DFT results

| Compound | Space group | Theory | Result |
|---|---|---|---|
| CrVMoO6 | P42nm | r2SCAN+U | density 5.27 g/cm³ |
| B19 VPt | Pmma | r2SCAN meta-GGA | largest atomic moment 1.39 μB; magnetisation 0.00 T; size of the spin polarisation at Fermi level 0.0 %; lead of parallel spins over the best other order -113 meV per magnetic atom |